DFT results

HISS gives the (010) surface of IrCo5Al6 (space group Cmmm) (6.1 Å film) a density of states within about 0.2 eV of the Fermi level of 0.247 states/eV per atom.
DFT (r2SCAN) gives a thin film exposing the (100) face of Ni₂InSn₂ (~9 Å thick ({100} of the parent tetragonal lattice), outermost Sn replaced by Sb) (remark: doubtful) a density of states within about 0.2 eV of the Fermi level of 0.508 states/eV per atom.
DFT-PBEsol gives a (112̄0) slab of VSnO₂ (space group R3̄m) (film thickness 9.1 Å) (remark: doubtful: the cells may be in different spin or electronic states, so their differences needn't come from the stated change) a density of states within about 0.2 eV of the Fermi level of 0.538 states/eV per atom, a spin polarisation near the Fermi level of 52.51 % and a largest spin moment on one atom of 1.371 μB.
HISS gives a (1 1 0) slab of Ti₅Ni₃ (space group P4/mmm) (film thickness 4.2 Å) a density of states within about 0.2 eV of the Fermi level of 0.474 states/eV per atom.
DFT (r2SCAN) predicts that a (1 1 0) slab of TiRhCoZn (space group F4̄3m) (film thickness 4.2 Å) has a density of states within about 0.2 eV of the Fermi level of 0.672 states/eV per atom.
vdW-DF-C09 gives CrRh (space group Cmmm) a density of states within about 0.2 eV of the Fermi level of 1.035 states/eV per atom and a mean Fermi velocity of 2.770 10⁵ m/s.
DFT (LDA) predicts that a (112̄0) slab of TiPtGa (space group P6₃/mmc) (film thickness 6.5 Å) has a density of states within about 0.2 eV of the Fermi level of 1.018 states/eV per atom.
r2SCAN+SOC predicts that SrMgAl₄ (space group P6/mmm) has a density of states within about 0.2 eV of the Fermi level of 0.473 states/eV per atom.